Calculated properties

Rh2IrHf in #123 was studied in PBEsol, where its elastic constant C33 equals 405.4 GPa, its elastic constant C44 equals 187.7 GPa, its Drude plasma energy (mean over directions) equals 6.168 eV, its Drude plasma energy (in the basal plane) equals 5.961 eV, its Drude plasma energy (along c) equals 6.563 eV and its resistivity times mean free path, ρλ (mean over directions) equals 7.509 10⁻¹⁶ Ω m². Al2Cu4HfSr in #187 was studied in PBEsol, where its elastic constant C33 equals 94.24 GPa, its elastic constant C44 equals 32.31 GPa, its Poisson's ratio (Hill average) equals 0.267, its longitudinal speed of sound in a polycrystal equals 4.437 km/s, its transverse speed of sound in a polycrystal equals 2.502 km/s and its elastic Debye temperature equals 320.5 K. Within PBEsol, CdCaSe2 in #166 is found to have an elastic constant C33 of 90.27 GPa, an elastic constant C44 of 27.40 GPa, a Poisson's ratio (Hill average) of 0.302, a longitudinal speed of sound in a polycrystal of 4.247 km/s, a transverse speed of sound in a polycrystal of 2.261 km/s and an elastic Debye temperature of 261.2 K. Within PBEsol, ZrPbO4 in I-4m2 is found to have an elastic constant C33 of 192.4 GPa, an elastic constant C44 of 8.79 GPa and a Poisson's ratio (Hill average) of 0.425. CdNa2I4 in #121 was studied in B3LYP+SOC, where its elastic constant C33 equals 6.87 GPa, its elastic constant C44 equals 2.87 GPa, its Poisson's ratio (Hill average) equals 0.333, its longitudinal speed of sound in a polycrystal equals 1.584 km/s, its transverse speed of sound in a polycrystal equals 0.793 km/s and its elastic Debye temperature equals 71.01 K. Within optPBE-vdW, LiBSnO4 in #82 is found to have an elastic constant C33 of 104.3 GPa, an elastic constant C44 of 49.43 GPa, a Poisson's ratio (Hill average) of 0.284, a longitudinal speed of sound in a polycrystal of 5.729 km/s, a transverse speed of sound in a polycrystal of 3.147 km/s and an elastic Debye temperature of 463.2 K. Within PBEsol, ZnHg2MgSe4 in #111 is found to have an elastic constant C33 of 63.13 GPa, an elastic constant C44 of 24.82 GPa, a Poisson's ratio (Hill average) of 0.355, a longitudinal speed of sound in a polycrystal of 3.453 km/s, a transverse speed of sound in a polycrystal of 1.636 km/s and an elastic Debye temperature of 184.0 K. Within PBEsol, WVTiN3 in #174 is found to have an elastic constant C33 of 909.6 GPa, an elastic constant C44 of 266.7 GPa, a Poisson's ratio (Hill average) of 0.196, a longitudinal speed of sound in a polycrystal of 8.537 km/s, a transverse speed of sound in a polycrystal of 5.248 km/s and an elastic Debye temperature of 821.6 K.